DFT results

According to PET-OMat-S+D3(BJ) (machine-learned potential), trigonal MgZnSe2 [P3m1] has a shear modulus (Hill average) of 19.02 GPa, a Young's modulus (Hill average) of 51.18 GPa, an elastic constant C11 of 82.65 GPa, an elastic constant C12 of 44.98 GPa, an elastic constant C13 of 36.42 GPa and an elastic constant C33 of 96.28 GPa. According to DFT (PBEsol), monoclinic NaLiY2S4 [C2/m] has a shear modulus (Hill average) of 32.38 GPa, a Young's modulus (Hill average) of 79.97 GPa and a Poisson's ratio (Hill average) of 0.235. At the PET-OMat-S (machine-learned potential) level, monoclinic Zr4CN3 [C2/m] shows a shear modulus (Hill average) of 142.0 GPa, a Young's modulus (Hill average) of 353.9 GPa, a Poisson's ratio (Hill average) of 0.246, a longitudinal speed of sound in a polycrystal of 7.748 km/s, a transverse speed of sound in a polycrystal of 4.495 km/s and an elastic Debye temperature of 642.1 K. At the EAM (force field) level, cubic gold [Fm-3m] shows a shear modulus (Hill average) of 27.53 GPa, a Young's modulus (Hill average) of 78.30 GPa, an elastic constant C11 of 186.5 GPa, an elastic constant C12 of 157.5 GPa, an elastic constant C44 of 42.21 GPa and a Poisson's ratio (Hill average) of 0.422. Experimentally, Au (Fm-3m) has a shear modulus of 28.5 GPa (fcc), a Young's modulus of 78 GPa (isotropic), a C11 of 192.9 GPa (fcc, single crystal, 298 K, adiabatic), a C12 of 161 GPa (single crystal, 298 K), a C44 of 42 GPa (fcc, 298 K) and a Poisson's ratio of 0.42 (fcc). At the MACE-MPA-0 (machine-learned potential) level, monoclinic MgCdZnO3 [C2/m] shows a shear modulus (Hill average) of 52.52 GPa, a Young's modulus (Hill average) of 140.1 GPa, a highest zone-centre vibration of the computed cell of 491.3 cm⁻¹, an energy of mixing from Mg2ZnO3 and Cd2ZnO3 in the C2/m structure of 41.94 meV/atom, a Poisson's ratio (Hill average) of 0.334 and a longitudinal speed of sound in a polycrystal of 5.843 km/s. At the SevenNet-0+D3(BJ) (machine-learned potential) level, Zn6SeTe5 [C2] shows a shear modulus (Hill average) of 14.14 GPa, a Young's modulus (Hill average) of 38.75 GPa, a Poisson's ratio (Hill average) of 0.371, a longitudinal speed of sound in a polycrystal of 3.494 km/s, a transverse speed of sound in a polycrystal of 1.584 km/s and an elastic Debye temperature of 176.7 K. According to PET-OMat-S+D3(BJ) (machine-learned potential), trigonal Sc6InGa2N9 [P-31m] has a shear modulus (Hill average) of 112.3 GPa, a Young's modulus (Hill average) of 284.5 GPa, a highest zone-centre vibration of the computed cell of 652.7 cm⁻¹, an energy of mixing from Sc2GaN3 and Sc2InN3 in the P-3m1 structure of 10.95 meV/atom, a Poisson's ratio (Hill average) of 0.266 and a longitudinal speed of sound in a polycrystal of 8.056 km/s. At the PET-OMat-S (machine-learned potential) level, orthorhombic HfZrSi2 [Pmc21] shows a shear modulus (Hill average) of 88.70 GPa, a Young's modulus (Hill average) of 220.6 GPa, a Poisson's ratio (Hill average) of 0.244, a longitudinal speed of sound in a polycrystal of 5.809 km/s, a transverse speed of sound in a polycrystal of 3.381 km/s and an elastic Debye temperature of 430.7 K. At the MACE-MPA-0 (machine-learned potential) level, monoclinic CoNi3HfZrSi4 [P2] shows a shear modulus (Hill average) of 84.28 GPa, a Young's modulus (Hill average) of 216.2 GPa, a highest zone-centre vibration of the computed cell of 464.6 cm⁻¹, an energy of mixing from Co4HfZrSi4 and Ni4HfZrSi4 in the Cmmm structure of 5.684 meV/atom, a Poisson's ratio (Hill average) of 0.283 and a longitudinal speed of sound in a polycrystal of 6.088 km/s. According to SevenNet-l3i5 (machine-learned potential), La2Y2N3F3 [Pm] has a shear modulus (Hill average) of 24.80 GPa, a Young's modulus (Hill average) of 67.82 GPa and a Poisson's ratio (Hill average) of 0.368. According to PET-MAD-S 1.6+D3(BJ) (machine-learned potential), monoclinic CaMg3Cl8 [C2/m] has a shear modulus (Hill average) of 14.13 GPa, a Young's modulus (Hill average) of 35.37 GPa, a highest zone-centre vibration of the computed cell of 346.2 cm⁻¹, an energy of mixing from MgCl2 and CaCl2 in the P-3m1 structure of 17.10 meV/atom and a Poisson's ratio (Hill average) of 0.252. According to SevenNet-0 (machine-learned potential), orthorhombic NbMo2 [Fmmm] has a shear modulus (Hill average) of 31.16 GPa, a Young's modulus (Hill average) of 89.18 GPa, a Poisson's ratio (Hill average) of 0.431, a longitudinal speed of sound in a polycrystal of 5.223 km/s, a transverse speed of sound in a polycrystal of 1.817 km/s and an elastic Debye temperature of 240.6 K.